Simulation summary

tetragonal Ni7GaP2 (I4/mmm, No. 139), v_Ni^0 (12-fold site), supercell size: 50 atoms
functional: r2SCAN meta-GGA
electronic DOS in a window of about ±0.4 eV centered on the Fermi energy: 0.506 states/eV per atom